First-principles data

PBEsol gives a neutral In-on-Pt antisite in cubic LaPt4In [F-43m, cubic] (24-atom cell, from the pure elements) a formation enthalpy of 0.8 eV.

PBEsol gives monoclinic ZnCdSeTe [Cm, monoclinic] a formation enthalpy of -0.5 eV per atom.

PBEsol predicts that a Bi atom occupying a Ti lattice site in cubic BaSrTiZrO6 [F-43m, cubic] (1 in 4) (remark: doubtful) has a substitution energy E_sub of 7.7 eV.

PBE gives a neutral C interstitial in orthorhombic ordered Hf0.5Ti0.5Si2 [F222, orthorhombic] (36-atom cell) a density of electronic states g(E) within roughly 0.4 eV on either side of the Fermi level of 0.294 states/eV per atom.